Calculated properties

Q: What does r2SCAN give for Hf$_{2}$Mn$_{3}$Fe (R$\bar{3}$m)?
A: The lattice parameter a is 4.985 Å and the c-axis lattice parameter is 12.02 Å.

Q: What does N12 give for Mn substituting for Bi in Bi2Sb2SeTe5 (C2/m) (1 in 6) (remark: doubtful: it includes the strain energy of another functional's geometry)?
A: The ΔE$_{sub}$ is 1.19 eV.

Task: estimate the HSEsol result for the (010) surface plane of PtSbSe (Pmn2$_{1}$) (15.5 Å thick) (remark: doubtful).
Answer: electron work function 4.40 eV

Q: What does EV93 give for Cs2MnBr6 (Fm-3m)?
A: The net spin moment is 0.33 μB/atom.

Task: estimate the PBEsol result for Br substituting for O (Br$_{\mathrm{O}}$) (5-fold site) in paraelectric BaAl$_{2}$O$_{4}$ (4.17% Br doping).
Answer: M$_{tot}$ per cell 1 μB and highest spin moment of any atom 0.028 μB

Q: What does MS0 give for Rh substituting for Be (Rh$_{\mathrm{Be}}$) in beta-BeO (1 of 16 replaced) (remark: doubtful: it includes the strain energy of another functional's geometry)?
A: The ΔE$_{sub}$ is 8.93 eV.

Q: What does HSE06 give for Ag$_{2}$PtF$_{6}$ (R$\bar{3}$)?
A: The theoretical maximum bandgap in the neighbourhood of the Fermi energy is 4.031 eV and the theoretical highest occupied to lowest unoccupied eigenvalue gap is 4.031 eV.

Task: estimate the r2SCAN result for Pd substituting for Pt (Pd$_{\mathrm{Pt}}$) in Pt$_{2}$NiCu$_{9}$ (P$\bar{3}$m1) (1 of 6 replaced).
Answer: DOS within ~0.4 eV of E$_{F}$ 0.534 states/eV per atom

Q: What does PET-OMat-S (machine-learned potential) give for Mn3Ni (P63/mmc)?
A: The elastic stiffness c44 is 108.0 GPa, the Poisson's ratio ν$_{H}$ in the Hill approximation is 0.112, the polycrystalline longitudinal sound velocity is 5.548 km/s, the shear sound speed (polycrystalline) is 3.666 km/s and the Debye temperature Θ$_{D}$ from the average sound velocity is 542.3 K.

Q: What does WC give for a (001) film of TiSe2 (about 8 Å thick)?
A: The electron work function is 5.38 eV.

Q: What does HSE06 give for Mo$_{5}$Ir$_{4}$Rh (P4/mmm)?
A: The theoretical band-gap energy is 0.00 eV.

Task: estimate the HSE06 result for RaBi$_{2}$O$_{6}$ (C2/m).
Answer: theoretical band-gap energy 2.58 eV

Task: estimate the SOGGA result for MnFePtNi$_{3}$ (P4mm).
Answer: DOS within ~0.2 eV of E$_{F}$ 1.267 states/eV per atom, spin polarization near the Fermi level -28.66 % and highest spin moment of any atom 3.274 μB

Task: estimate the r2SCAN+SOC result for Ti$_{7}$PtC$_{5}$ (R$\bar{3}$m) (intermediate defect pair).
Answer: DOS within ~0.4 eV of E$_{F}$ 0.493 states/eV per atom

Task: estimate the PBEsol result for the (001) surface plane of NaCdAs (Pnma) (8.0 Å thick) (remark: doubtful: the gap is so narrow that the bands may be crossed or inverted).
Answer: theoretical band-gap energy 0.14 eV

Task: estimate the vdW-DF-cx result for the (101) surface plane of CuGa$_{2}$Te$_{4}$ (I$\bar{4}$2m) (5.2 Å thick).
Answer: DOS within ~0.2 eV of E$_{F}$ 1.121 states/eV per atom

Q: What does MS0 give for the (100) surface plane of HfNb$_{2}$Si$_{2}$ (P4/mbm) (6.8 Å thick) (remark: doubtful: it includes the strain energy of another functional's geometry)?
A: The surface energy γ is 2.71 J/m².

Task: estimate the r2SCAN result for the neutral Ca vacancy (V$_{\mathrm{Ca}}$) (site 1 of 2) in Ca$_{4}$HfNb$_{3}$N$_{8}$ (R$\bar{3}$m) (simulation box of 32 atoms).
Answer: DOS within ~0.4 eV of E$_{F}$ 0.245 states/eV per atom

Q: What does SCAN+rVV10 give for Ca substituting for La (Ca$_{\mathrm{La}}$) in La$_{3}$Pt$_{2}$In$_{3}$ (P$\bar{6}$2m) (1 of 9 replaced) (remark: doubtful: it includes the strain energy of another functional's geometry)?
A: The ΔE$_{sub}$ is 0.61 eV.

Task: estimate the HSE06 result for Ir$_{7}$Rh (Fm$\bar{3}$m).
Answer: DOS within ~0.4 eV of E$_{F}$ 0.735 states/eV per atom

Q: What does r2SCAN-L give for the (100) surface of YIrZn (Cmcm) (8.3 Å film)?
A: The electron work function is 3.32 eV.

Task: estimate the BEEF-vdW result for Sn substituting for Sb (Sn$_{\mathrm{Sb}}$) in FrNa$_{2}$SbS$_{4}$ (I$\bar{4}$2m) (1 of 4 replaced).
Answer: theoretical maximum bandgap in the neighbourhood of the Fermi energy 2.288 eV and theoretical highest occupied to lowest unoccupied eigenvalue gap 0.000 eV

Q: What does HSE06 give for the (11-20) surface of Zr3NbN4 (R-3m) (6.4 Å film)?
A: The electron work function is 2.76 eV.

In experiments on BiFeO3 (perovskite), the saturation moment per atom is 0.01 μB (in a saturating field, 5 K, weak ferromagnetism of canted antiferromagnet, epitaxial film, SQUID magnetometry).
Task: estimate the PBEsol result for BiFeO$_{3}$ (R$\bar{3}$c).
Answer: net spin moment 0.62 μB/atom